Computed values

Compound, System, Method, Remark, Arrhenius activation energy of desorption of the gaseous product (250 °C) [eV], Log10 of the prefactor of desorption of the gaseous product in s⁻¹ (250 °C), Log10 of the rate constant of desorption of the gaseous product in s⁻¹ (250 °C)
"methylated a-SiO2 representing SiOCH, with surface densities of 2.8 nm⁻² for Si-CH3 and 1.4 nm⁻² for OH", "reaction OH* + CF3COOH → O2CCF3* + H2O, 1.45 nm² cell, gas at 10 Pa", transition-state theory on r2SCAN+rVV10, not checked against measurements; one patch of a glass that a learned potential made; the slab may have a lower form, 0.28, 14.8, 12.0